Computed values

| Compound | Space group | Case | Method | Remark | Result |
|---|---|---|---|---|---|
| norsethite barium magnesium carbonate | R-3c | Mg interstitial (Mg_{i}) | r²SCAN with HSE06 band edges | further charges may be stable | 0–0 transition energy for hole capture starting from charge state +1 3.68 eV; Franck–Condon relaxation energy on hole trapping by the +1 charge state 2.99 eV |
| Mg5S4Se | I4/mmm | Se vacancy (V_{Se}) | r²SCAN with HSE06 band edges | further charges may be stable | 0–0 transition energy for hole capture starting from charge state +1 1.93 eV; Franck–Condon relaxation energy on hole trapping by the +1 charge state 0.83 eV; ⟨ħω⟩ (h⁺ capture, initial q = +1) 35 meV; lower limit on the Huang–Rhys factor for hole capture by a center of charge +1 23.5; classical activation energy for non-radiative capture of a hole by the defect with charge +1 0.37 eV; E_em (radiative h⁺ capture, initial charge +1) 1.10 eV |
| C10H14N8O4S2 | P2_1/c | F-for-O substitution (F_{O}), reduced coordinates (0.41, 0.54, 0.65), position 4e | r²SCAN+rVV10 with HSE06 band edges | - | 0–0 transition energy for hole capture starting from charge state -1 2.55 eV; Franck–Condon relaxation energy on hole trapping by the -1 charge state 0.77 eV; E_em (radiative h⁺ capture, initial charge -1) 1.78 eV; emission FWHM at 300 K for hole capture in charge state -1 0.63 eV |
| BeCN2 | I-4m2 | N vacancy | r²SCAN with HSE06 band edges | - | 0–0 transition energy for hole capture starting from charge state 0 3.39 eV; Franck–Condon relaxation energy on hole trapping by the 0 charge state 1.52 eV; ⟨ħω⟩ (h⁺ capture, initial q = 0) 113 meV; lower limit on the Huang–Rhys factor for hole capture by a center of charge 0 13.5; classical activation energy for non-radiative capture of a hole by the defect with charge 0 0.57 eV; E_em (radiative h⁺ capture, initial charge 0) 1.87 eV |
| BeLiN | P2_1/c | Si-for-N substitution (Si_{N}) | r²SCAN with HSE06 band edges | - | 0–0 transition energy for hole capture starting from charge state -1 2.54 eV; Franck–Condon relaxation energy on hole trapping by the -1 charge state 0.66 eV; ⟨ħω⟩ (h⁺ capture, initial q = -1) 81 meV; lower limit on the Huang–Rhys factor for hole capture by a center of charge -1 8.2; classical activation energy for non-radiative capture of a hole by the defect with charge -1 1.33 eV; E_em (radiative h⁺ capture, initial charge -1) 1.88 eV |
| monoclinic yttria | - | Ca-for-Y substitution (Ca_{Y}), Wyckoff site 4i, x = 0.19, y = 0, z = 0.14 | r²SCAN with HSE06 band edges | - | ZPL (e⁻ capture at q = 0) 4.77 eV; reorganization energy for electron capture by the q = 0 defect 0.92 eV; average phonon energy for electron capture in charge state 0 55 meV; HR factor S, lower limit (e⁻ capture, charge state 0) 16.9; classical NMP barrier (e⁻ capture, initial charge state 0) 4.01 eV; peak emission energy E_em for electron capture at charge 0 (if radiative) 3.85 eV |
| zeta-niobium(V) oxide | - | Cl-for-O substitution (Cl_{O}), 8f site at (0.11, 0.45, 0.97) | r²SCAN with HSE06 band edges | further charges may be stable | 0–0 transition energy for hole capture starting from charge state 0 3.51 eV; Franck–Condon relaxation energy on hole trapping by the 0 charge state 0.58 eV; ⟨ħω⟩ (h⁺ capture, initial q = 0) 81 meV; lower limit on the Huang–Rhys factor for hole capture by a center of charge 0 7.1; classical activation energy for non-radiative capture of a hole by the defect with charge 0 3.73 eV; E_em (radiative h⁺ capture, initial charge 0) 2.93 eV |
| clinopyroxene magnesium metagermanate | - | Mg-on-Ge antisite defect (Mg_{Ge}) | r²SCAN with HSE06 band edges | - | 0–0 transition energy for hole capture starting from charge state -2 2.67 eV; Franck–Condon relaxation energy on hole trapping by the -2 charge state 1.05 eV; ⟨ħω⟩ (h⁺ capture, initial q = -2) 46 meV; lower limit on the Huang–Rhys factor for hole capture by a center of charge -2 22.8; classical activation energy for non-radiative capture of a hole by the defect with charge -2 0.62 eV; E_em (radiative h⁺ capture, initial charge -2) 1.61 eV |